With SCAN, we obtain for Rh5SiGe2 (Pmc2_1) a theoretical band-gap energy of 0.00 eV.

Calculations on a C(S) center in V5S4 (I4/m) (1-in-12 replacement) with r2SCAN yield an a of 8.880 Å, a length of lattice vector c of 3.150 Å, a mean dopant-site bond length (CN = 6) of 2.158 Å and a relative change in mean atomic volume of -1.677 %.